Calculations on Au2GeP2 in C2/m with r2SCAN meta-GGA yield a formation energy of -0.10 eV atom⁻¹.